DFT results

Task: estimate the the Bethe-Salpeter equation (on r2SCAN's bands) result for lithium calcium oxide (Li<sub>2</sub>CaO<sub>2</sub>) (P-3m1) (gap: G0W0).
Answer: binding energy of the lowest singlet exciton by the Bethe-Salpeter equation 1.190 eV, height of the first bright exciton above the lowest singlet 21 meV, total oscillator strength of the first bright exciton 7.07 per nm³, best-polarised oscillator strength of the first bright exciton 10.6 per nm³ and height of the lowest singlet exciton above the lowest triplet 102.9 meV

Task: estimate the a relaxation time of 10 fs in r2SCAN with spin-orbit coupling result for Pt<sub>2</sub>TeI<sub>2</sub> (I-4m2) (temperature: 300, doping: 19).
Answer: peak power factor with electrons at 300 K for 10 fs 7.3 μW/(cm K²) and peak power factor with holes at 300 K for 10 fs 20.9 μW/(cm K²)

Q: What does PBE0 give for B<sub>3</sub>AsP<sub>2</sub> (R3m)?
A: The formation energy is -0.34 eV per atom.

Task: estimate the PBEsol, harmonic result for thallium indium iodide (TlInI<sub>2</sub>) (R-3m) (element: Tl).
Answer: frequency of the lowest optical phonon at the zone's centre by PBEsol (negative if imaginary) 41 cm⁻¹, highest phonon at Γ without the LO shift by PBEsol 74 cm⁻¹, lowest phonon among the waves that double the cell (negative if imaginary) by PBEsol 16 cm⁻¹, most imaginary phonon (negative, or 0 if there is none) by PBEsol 0 cm⁻¹, top of the phonon spectrum by PBEsol 96 cm⁻¹ and mean phonon frequency by PBEsol 50 cm⁻¹

Q: What does r2SCAN+rVV10 give for Li4Pt3Si (R32)?
A: The highest plasma frequency of any direction is 3.11 eV and the difference between the highest and the lowest plasma frequency is 0.00 eV.

Q: What does DFT-r2SCAN give for potassium niobium vanadium oxide (K<sub>2</sub>NbVO<sub>6</sub>) (Amm2)?
A: The density is 4.13 g/cm³ and the cohesive energy is 5.60 eV/atom.

Q: What does HSE06+D3 give for CaCdSbBr (P-3m1)?
A: The magnetic moment is 0.00 μB per atom.

Task: estimate the DFT-HSE06 result for GaNH2 (P3m1).
Answer: theoretical least direct gap 4.92 eV